rev-vdW-DF2 on r²SCAN+rVV10 geometries predicts that one Xe atom in carbon-doped oxide (SiCOH) with two CH3 for every three Si (amorphous Si27C18O45H54 model) (one amorphous cell, at the diffusion path's bottleneck, nearest atom 1.54 Å from its center in the gas-free matrix, minimum penetrant–matrix distance Xe–H 2.90 Å) (remark: not checked against measurements; the glass is a bond-switching model) has an overall permeation barrier along the optimal minimum-energy path (MEP) through the glass, referenced to the isolated gas species of 0.92 eV and a diffusion energy barrier ΔE_diff (top of the easiest pathway through the glass, with the lowest-energy site as zero) of 0.91 eV.
harmonic transition-state theory on rev-vdW-DF2 predicts that the dissociation of adsorbed AlCl3F into adsorbed AlCl2F and Cl on the Al/Rh-terminated RhAl(110) surface (remark: this method missed its lab check on barriers) has a log10 of the rate constant of the forward reaction in s⁻¹ at 200 °C of 7.6, a log10 of the rate constant of the forward reaction in s⁻¹ at 300 °C of 8.5, a log10 of the rate constant of the forward reaction in s⁻¹ at 400 °C of 9.0 and a lg(k_rev/s⁻¹) at 300 °C, site-normalised, unit coverages of 5.7.
RPBE-D3//r²SCAN+rVV10 predicts that H2O2 on a fluorinated rutile TiO2(110) slab with 5.2 terminal and 5.2 bridging F per square nanometre (non-dissociative adsorption, θ = 0.87 nm⁻²) (remark: not checked against measurements; depends on the slab's thickness; the surface is metastable, as it has a lower form) has an adsorption energy E_ads (negative = exothermic) of -0.14 eV.
scalar-relativistic r²SCAN gives an isolated neutral As–Xe atom pair (lowest state found, head-on (180° c.m. scattering), c.m. energies) (remark: not checked against measurements) a r_min at 1 eV of 2.732 Å, a r_min at 3 eV of 2.185 Å, a r_min at 10 eV of 1.825 Å, a r_min at 30 eV of 1.525 Å, a r_min at 100 eV of 1.196 Å and a r_min at 300 eV of 0.922 Å.
detailed balance with unit sticking on optB88-vdW//rev-vdW-DF2 predicts that CH3C(CH3)O adsorbed on Si/Ti-terminated Ti5Si3(0001) (remark: the same calculation in rev-vdW-DF2 missed its lab check on binding energies; the program warned about an electronic state) has a log₁₀ of the desorption rate coefficient in s⁻¹ at 200 °C of -10.6, a log₁₀ of the desorption rate coefficient in s⁻¹ at 300 °C of -5.6 and a log₁₀ of the desorption rate coefficient in s⁻¹ at 400 °C of -2.1.
rev-vdW-DF2 with HSE06 band edges predicts that a Ta interstitial (Ta(i)) in monoclinic hafnium dioxide in P21/c, monoclinic (each chemical potential set to the energy per atom of the pure element) (remark: a lower state may be missing; an unsure finite-size correction; not checked against measurements) has a formation energy (E_F = E_g/2) of 3.43 eV and a favoured charge state with the Fermi energy at the middle of the band gap of 4 e.
r²SCAN-D4/SMD//B3LYP-D4 predicts that the aqueous oxidation of the Si-H bond of Si(OSiH3)2(SiH3)-H (a cluster model of silicon's native oxide) by peracetic acid (reactants plus 3 explicit H2O, etchant conc. 1 M, multistep oxidative route) (remark: this method missed its lab check; the change with temperature is unreliable) has a log10 of the reaction rate per bond in 1/s from the Eyring equation at 80 °C with 1 M etchant of 2.8.
r²SCAN+rVV10 gives the reaction Si-O + H2O → Si-OH + H-O of one molecule with one Si-O bond in OSG (SiCOH) with a Si-CH2-Si to Si-O-Si ratio of 1:3 (Si32C16O48H32 cell) (single typical site: bond length 1.63 Å, Si under attack with 2 O and 2 C neighbors, departing O with 2 Si neighbors and a bond angle of 145°) (remark: this method missed its lab check on reaction energies; the glass is a bond-switching model) a reaction energy relative to the gas-phase molecule and the pristine glass (negative = exothermic) of 0.81 eV.
r²SCAN+rVV10 gives wz-GaN:Be,Si with 8.33% Be and 8.33% Si as percentages of all cation sites (zero external stress, random alloy modelled by one Ga40Be4Si4N48 SQS, no domain walls) (remark: not checked against measurements) an e33 of 0.65 C/m2, an e31 of -0.41 C/m2, an e15 of -0.26 C/m2 and an effective piezoelectric stress coefficient e31,f of a clamped film of -0.56 C/m2.
RPBE//rev-vdW-DF2 gives the reaction AlH3(N(CH3)3)* → AlH2(N(CH3)3)* + H* on Al/Sc-terminated Al3Sc(111) precovered with 10.3 Sc per nm² (1.16 nm² of surface per periodic cell) (remark: the saddle has no imaginary mode on a rigid slab) an E_a,app (from the gas-phase reactant) of -1.78 eV.
ωB97X-D3(BJ) predicts that gaseous GaH2I⁻ (doublet, anion of: dihydridoiodogallium) has a zero point energy (ZPE) of 0.338 eV.
r²SCAN-D4//ωB97X-D3(BJ) gives gaseous Co(SiH3)(CO)2 (name: dicarbonyl(silyl)cobalt) (remark: a ground state's spin is unsure) a singlet energy relative to the triplet (without ZPE) of -0.22 eV.
rev-vdW-DF2 gives SiMe3(OH) adsorbed on bare Co(0001) (non-dissociative adsorption, θ = 1.19 nm⁻²) (remark: the same calculation in r2SCAN+rVV10 missed its lab check) an adsorption energy E_ads (negative = exothermic) of -0.71 eV.
a collision-limit estimate on ωB97M-V//PBE0-D3(BJ) predicts that the gas-phase reaction Si(NMe2)3(NEt2) → Si(NMe2)3 + NEt2 (remark: not checked against measurements) has a log10 of an upper bound on the high-pressure rate constant in s⁻¹ at 200 °C of -24.6, a log10 of an upper bound on the high-pressure rate constant in s⁻¹ at 300 °C of -16.6 and a log10 of an upper bound on the high-pressure rate constant in s⁻¹ at 400 °C of -11.0.
DFT-PBEsol gives polar orthorhombic (Pca21) ZrO2 with Al on 6.25% of the cation sites, compensating vacancies on 1.56% of the O sites and uncompensated vacancies on 1.56% of the O sites (stress-free, one quasi-random Zr30Al2O62 cell, uniform polarization reversal through the tetragonal structure) (remark: not checked against measurements) a relative energy of the reversed state (initial state = 0, dopants not redistributed) of 50.3 meV per formula unit and a spontaneous polarization P_s (half the switched charge along c) of 44.1 μC/cm².
DFT (LDA) gives the polar Pca2₁ phase of Hf0.5Zr0.5O2 with 12.5 cat.% Sc and compensating vacancies on 3.12% of O sites (0 GPa, Hf14Zr14Sc4O62 quasirandom supercell, single configuration) (remark: not checked against measurements; the polar phase is strongly distorted) a Hill-averaged bulk modulus of 224 GPa and a Hill-averaged shear modulus of 90 GPa.